First-principles data

At the r2SCAN level, In₄Cu₅Pt [P3m1, trigonal] (remark: doubtful) shows a density of states within about 0.2 eV of the Fermi energy of 0.386 states/eV per atom.